Simulation summary

Compound & Symmetry & Functional & Atomic volume [Å^3/atom] \\
\hline
Cd8SbAsP2I4 & P1 & r2SCAN+rVV10 & 33.3 \\
TlGeAs & P-3m1 & r2SCAN+rVV10 & 25.5 \\
Ba2ScSbO6 & Fm-3m & DFT-r2SCAN & 13.9 \\
Cs2KTlF6 & Fm-3m & r2SCAN+rVV10 & 20.2 \\
LiNb(BO3)2 & R-3 & r2SCANh & 9.8 \\
Hf2N2Te & Immm & DFT-r2SCAN & 19.1 \\
Sc2Fe3Co & P4332 & DFT-r2SCAN & 14.5 \\
Cu3O2 & Cmmm & r2SCAN+U & 15.6 \\
Cr3MnB8 & Pm & DFT-r2SCAN & 7.7 \\
W2TeS3 & Cm & r2SCAN+rVV10 & 20.1 \\
Na2BiSbS4 & P2_1/m & DFT-r2SCAN & 23.7 \\
Sb5Te4 & P-3m1 & DFT-r2SCAN & 32.3 \\
chalcopyrite CuGaTe2 & - & DFT-HSE06 & 27.6 \\
LiMgCuSn & F-43m & DFT-r2SCAN & 17.3 \\
chalcopyrite CdSnP2 & I-42d & r2SCAN+rVV10 & 25.2 \\
Sc2ZrN3 & Immm & DFT-r2SCAN & 11.6 \\